We ran rev-vdW-DF2 on the band of the twist of CH2 bonded to C and N (the lower in wavenumber of 2 such; one mode per cell) at the reacting site after the step O-H* + SiMe3(NEt2) → O-SiMe2(NEt2)* + CH4 on SiO2 (amorphous, surface OH: 4.1 nm⁻²) (cell covering 1.5 square nanometres) (remark: not checked against measurements; one small patch, and a learned potential made the glass; the product may have lower forms) and found that its out-of-plane IR intensity per cell is 2.0 km/mol. When the band of the Si-N stretch of N bonded to two C and Si (mixed with the symmetric N-C stretch of CH3 bonded to N; one mode per cell) at the reacting site after the step SiMe3(NMe2) → SiMe3* + NMe2* on bare buckled-dimer Si(100)-p(2×2) surface (cell covering 1.2 square nanometres) is calculated with rev-vdW-DF2 (remark: not checked against measurements; the product may have lower forms), the out-of-plane IR intensity per cell is 3.7 km/mol. We ran DFT-PBEsol on the band of the skeletal bend at C bonded to Mo and O (mixed with the skeletal bend at Mo bonded to five C and N; one mode per cell) at the reacting site after the step Mo(CO)6 → Mo(CO)5* + CO on β-Si3N4(0001) surface terminated with 6.0 NH2 and 6.0 NH per nm² (cell covering 1.5 square nanometres) (remark: not checked against measurements; the product may have lower forms) and found that its out-of-plane IR intensity per cell is 0.1 km/mol.